DFT results

## cubic ZrGeSi4N8 (F-43m)
GFN1-xTB (tight binding) results
S-wave velocity of the polycrystalline material: 4.540 km s⁻¹
Debye temperature Θ_D from the average sound velocity: 705.8 K